clean, stepped (001) surface of silicon (2×1, SB steps, rebonded edge), reaction Si3H8(g) → SiH(SiH3)2* + H* (dissociative adsorption) at the two atoms of the upper terrace's last dimer (bare Si and bare Si), A = 4.73 nm² per surface cell; r2SCAN+rVV10 (remark: the steps were kept buckled, though a level form with spins is lower in some methods); zero-point vibrational energy (ZPVE) correction to the barrier height, measured from the adsorbed state: 0.01 eV; change in the transition-state energy on including ZPE, versus separated reactants: 0.00 eV; ZPE correction to the adsorption energy of the unreacted adsorbed state: -0.02 eV; zero-point energy correction to the reaction energy from the separated reactants to the product: 0.04 eV